rev-vdW-DF2 gives Ru(C2H5)Cp(CO)2 adsorbed on Ru(10-15) precovered with 1.8 (Cp) per nm² (1.69 nm² cell) (remark: this method missed its lab check on clean surfaces; it binds differently on the clean surface) a weakening of adsorption relative to the clean surface (positive if weaker) of 0.35 eV.